| Compound | Space group | System | Method | Calculated VBM–CBM gap [eV] | experimental value |
|---|---|---|---|---|---|
| CdSiP2 | I-42d | -0.8% uniaxial strain along [110] | r2SCAN0+SOC | 2.84 | unstrained CdSiP2 (chalcopyrite, I-42d): band gap 2.1 eV (77 K, pseudodirect) |